{"formula": "RuIr2NiAl4", "sg": "P4mm", "case": "Cu substituting for Ir (14-fold site), 1 in 8", "xc": "r2SCAN+SOC", "density of states N(E) averaged over approximately E_F ± 0.4 eV [states/eV per atom]": 0.292}
{"formula": "Pb5MgS2Se4", "sg": "P-1", "case": "neutral point defect Se_{Pb} (next to 2 S and 4 Se), 36-atom supercell", "xc": "RS-DDH+SOC", "calculated largest eigenvalue gap in the neighborhood of the Fermi level [eV]": 0.522, "calculated energy separation between the highest filled and lowest empty states [eV]": 0.522}
{"formula": "Mo2W3S7Se3", "sg": "Cm", "case": "freestanding sheet, 1 layer thick", "xc": "rVV10", "remark": "doubtful", "ionisation energy [eV]": 5.50}
{"formula": "Sn5Ca3", "sg": "Cmcm", "xc": "HISS", "average volume per atom [A^3/atom]": 28.5}
{"formula": "InAl3As4", "sg": "P3m1", "case": "(11-20) surface, 4.1 Å film", "xc": "PET-OMat-S (machine-learned potential)", "surface energy [J m⁻²]": 0.48}
{"formula": "Pt2Hf2Se3Te5", "sg": "P1", "case": "vanadium on the Pt site (site 2 of 2), substituted fraction x = 1/4", "xc": "r2SCAN+rVV10", "remark": "doubtful: two programs disagree under rVV10", "ΔE_sub [eV]": -0.24}
{"formula": "anti-NiAs-type NbN", "case": "point defect In_{Nb}, substituted fraction x = 1/18", "xc": "r2SCAN+SOC", "remark": "doubtful: it includes the strain energy of another functional's geometry", "ΔE_sub [eV]": 4.85}
{"formula": "PbAgSeF", "sg": "P4/nmm", "case": "neutral point defect V_{Se}, 32-atom supercell", "xc": "hybrid DFT (HSE06)", "calculated largest eigenvalue gap in the neighborhood of the Fermi level [eV]": 1.158, "calculated energy separation between the highest filled and lowest empty states [eV]": 1.158}
{"formula": "Sn3Se2S4", "sg": "P-1", "xc": "r2SCAN+D3(BJ)", "lattice parameter along the a axis [Å]": 6.431, "length of lattice vector b [Å]": 6.431, "length of lattice vector c [Å]": 7.093, "crystallographic density D_x [g/cm3]": 4.909, "mean NN distance [Å]": 2.594, "mean interlayer spacing ⟨d⟩ [Å]": 6.066}
{"formula": "IrPd3", "sg": "I4/mmm", "case": "neutral Pd-on-Ir antisite, 32-atom cell", "xc": "HISS", "density of states N(E) averaged over approximately E_F ± 0.4 eV [states/eV per atom]": 0.737}
{"formula": "purple plague (Al2Au)", "sg": "Fm-3m", "case": "point defect Sn_{Al}, substituted fraction x = 1/16", "xc": "rMGGAC", "density of states N(E) averaged over approximately E_F ± 0.4 eV [states/eV per atom]": 0.267}
{"formula": "Sn3CdSe4", "sg": "P4/mmm", "xc": "AM05", "density of states N(E) averaged over approximately E_F ± 0.4 eV [states/eV per atom]": 0.119}